Computed values

At the MS2 level, hexagonal ReSe₂Te₂W [P6̄m2] shows an average DOS within approximately ±0.2 eV of the Fermi level of 0.447 states/eV per atom and a maximum atom-resolved spin moment of 0.001 Bohr magnetons. At the PBEsol level, tetragonal C₃NbTaTi [I4mm] (+1.6% biaxial (001) strain at constant perpendicular cell length) shows an average DOS within approximately ±0.2 eV of the Fermi level of 0.330 states/eV per atom, an E(ε) − E(0) of 13.41 meV/atom and a mean biaxial stress (tension positive) of 11.97 GPa. At the PBE level, orthorhombic Fe₂MnNi₃Pd₂ [Pmm2] (remark: not the ground state) shows an average DOS within approximately ±0.2 eV of the Fermi level of 0.933 states/eV per atom, a DOS spin polarization near E_F of -64.59 % and a maximum atom-resolved spin moment of 3.637 Bohr magnetons. According to optB88-vdW, tetragonal BiSSbZn [P4/nmm] (at p = 3 GPa) has an average DOS within approximately ±0.2 eV of the Fermi level of 0.230 states/eV per atom. According to LDA, rhombohedral ordered Hf₀.₂Ti₀.₈N [R3̄m] has an average DOS within approximately ±0.2 eV of the Fermi level of 0.414 states/eV per atom. According to LDA, orthorhombic B₄Re [Immm] ((010) in-plane biaxial strain of +1.5%) has an average DOS within approximately ±0.2 eV of the Fermi level of 0.217 states/eV per atom. At the LDA level, trigonal C₃GeSi₃Sn [P3m1] shows an average DOS within approximately ±0.2 eV of the Fermi level of 0.221 states/eV per atom. According to optB86b-vdW, rhombohedral CNTi₂ [R3̄m] (at p = 5 GPa) has an average DOS within approximately ±0.2 eV of the Fermi level of 0.321 states/eV per atom and a ⟨v_F⟩ of 6.131 10⁵ m/s.